DFT results

ClF3 on unpassivated AlN(10-10), coverage 1.08 per nm², reacted: split into Cl (on N) and 3 × F (on Al), 3 Cl-F bonds opened; HSE06-D3//r2SCAN+rVV10 (remark: not checked against measurements); E_ads for reactive adsorption from the gas phase (negative if exothermic) -11.20 eV
octafluorocyclobutane adsorbed on bare TiN(100), coverage 0.86 per nm², reacted: split into C4F6 (on Ti) and 2 × F (on Ti), 2 C-F bonds opened; r2SCAN+rVV10 (remark: this method missed its lab check; other products may be lower); E_ads for reactive adsorption from the gas phase (negative if exothermic) -4.41 eV
HfCl4/CoSi2(111), clean surface, Si-Co-Si trilayer termination, coverage 0.91 per nm², reacted: split into HfCl3 (on Co and Si) and Cl (on Co and Si), 1 Hf-Cl bond opened; rev-vdW-DF2 (remark: not checked against measurements; other products may be lower); E_ads for reactive adsorption from the gas phase (negative if exothermic) -1.17 eV
GaEt3 adsorbed on bare Ir(111), coverage 0.98 per nm², reacted: split into GaC2H5 (on Ir) and 2 × C2H5 (on Ir), 2 Ga-C bonds opened; vdW-DF2 (remark: the same calculation in r2SCAN+rVV10 missed its lab check); E_ads for reactive adsorption from the gas phase (negative if exothermic) -2.57 eV
SF6 adsorbate on a clean TiSi2(001) substrate (C54 phase), coverage 0.64 per nm², reacted: split into SF3 (on Si) and 3 × F (on Ti), 3 S-F bonds opened; r2SCAN+rVV10 (remark: not checked against measurements; the thin slab distorts; the surface is metastable, as it has a lower form); E_ads for reactive adsorption from the gas phase (negative if exothermic) -6.80 eV
InEt3 adsorbed on hydroxylated wurtzite ZnO(0001), with 5.6 bridging OH per nm², coverage 0.92 per nm², reacted: split into InC4H10 (on O) and C2H5 (on Zn), 1 In-C bond opened; HSE06-D3//r2SCAN+rVV10 (remark: not checked against measurements; the slab has an unscreened polarization field; other products may be lower); E_ads for reactive adsorption from the gas phase (negative if exothermic) -2.55 eV
ClF3 adsorbed on bare α-Al2O3(0001), coverage 0.73 per nm², reacted: split into F2Cl (on Al) and F (on Al), 1 Cl-F bond opened; rev-vdW-DF2//r2SCAN+rVV10 (remark: not checked against measurements; other products may be lower); E_ads for reactive adsorption from the gas phase (negative if exothermic) -4.62 eV
H2S on unpassivated RuAl(110), coverage 1.00 per nm², reacted: split into S (on Al and Ru) and 2 × H (on Ru), 2 S-H bonds opened; r2SCAN+rVV10 (remark: this method missed its lab check; other products may be lower); E_ads for reactive adsorption from the gas phase (negative if exothermic) -3.79 eV
adsorbed O3 on a-Si2N2O with coverages of 1.7 nm⁻² NH2, 3.4 nm⁻² OH and 3.4 nm⁻² NH, coverage 0.85 per nm², reacted: split into O2 (on Si) and NOH2 (with NH2 from the surface, unbound), 1 O-O bond opened; rev-vdW-DF2//r2SCAN+rVV10 (remark: not checked against measurements; one small patch, and a learned potential made the glass; the surface is metastable, as it has a lower form; other products may be lower); E_ads for reactive adsorption from the gas phase (negative if exothermic) -1.68 eV
acetone adsorbed on Si(100)-(2×1), with one H on each dimer atom, coverage 0.85 per nm², reacted: C3H7O (with H from the surface, on Si); rev-vdW-DF2//r2SCAN+rVV10 (remark: not checked against measurements; other products may be lower); E_ads for reactive adsorption from the gas phase (negative if exothermic) -1.60 eV
MeSO3H adsorbed on β-Si3N4(0001) with 6.0 NH2 and 6.0 NH per nm², coverage 0.67 per nm², reacted: split into CH3SO3 (unbound) and H (on N), 1 O-H bond opened; r2SCAN+rVV10 (remark: not checked against measurements; other products may be lower); E_ads for reactive adsorption from the gas phase (negative if exothermic) -1.60 eV
ClF3 adsorbed at the bare (010) face of β-Ga2O3, coverage 0.73 per nm², reacted: split into Cl (on O) and 3 × F (on Ga), 3 Cl-F bonds opened; RPBE-D3//r2SCAN+rVV10 (remark: not checked against measurements; the surface is metastable, as it has a lower form; other products may be lower); E_ads for reactive adsorption from the gas phase (negative if exothermic) -5.29 eV
ZnEt2 adsorbed on bare θ-TaN(0001), ending in Ta, coverage 1.12 per nm², reacted: split into ZnC2H5 (on Ta) and C2H5 (on Ta), 1 Zn-C bond opened; rev-vdW-DF2 (remark: the same calculation in r2SCAN+rVV10 missed its lab check; the surface is metastable, as it has a lower form; other products may be lower); E_ads for reactive adsorption from the gas phase (negative if exothermic) -3.61 eV
Hf(OMe)4 adsorbed on Si0.5Ge0.5(100)-(2×1), with one H on each dimer atom, coverage 0.82 per nm², reacted: its Hf on 1 Ge, 1 of its O on 1 Si, inserted into a surface bond, and in the surface 1 Ge-Si bond opened; ωB97M-V//r2SCAN+rVV10 (remark: not checked against measurements; one random arrangement of the alloy; counts from the monomer, though the vapour can be largely dimers; other products may be lower); E_ads for reactive adsorption from the gas phase (negative if exothermic) -0.73 eV
tBuOH adsorbed on bare monoclinic HfO2(-111), coverage 0.76 per nm², reacted: split into C4H9O (on Hf) and H (on O), 1 O-H bond opened; RPBE-D3//r2SCAN+rVV10 (remark: other products may be lower); E_ads for reactive adsorption from the gas phase (negative if exothermic) -1.52 eV
trisilylamine adsorbed on dried amorphous SiO2, with strained, exposed Si and 1.4 free OH per nm², coverage 0.69 per nm², reacted: split into Si2NH6 (on Si) and SiH3 (on O), 1 Si-N bond opened; r2SCAN+rVV10 (remark: this method missed its lab check; one small patch, and a learned potential made the glass; the surface is metastable, as it has a lower form; other products may be lower); E_ads for reactive adsorption from the gas phase (negative if exothermic) -2.53 eV